Computed values

PbSbAsO₆ in P312 by GGA-PBEsol (remark: doubtful: it includes the strain energy of another functional's geometry) -> E_f -1.36 eV/atom